Task: estimate the r2SCAN+rVV10 result for a Si atom (bonded to 4 F, and to O of the surface) of intact adsorbed SiF4 on bare monoclinic HfO2(001) (coverage 0.95 per nm²) (remark: the surface is metastable, as it has a lower form; at best metastable, as a reacted form is lower; a bond of the surface opens).
Answer: minimum Si–F bond length 1.56 Å, longest Si–F bond 1.72 Å, Si(adsorbate)-O(surface) bond distance 1.64 Å and height z (z = 0 at the top heavy atom of the adsorbate-free surface) 1.0 Å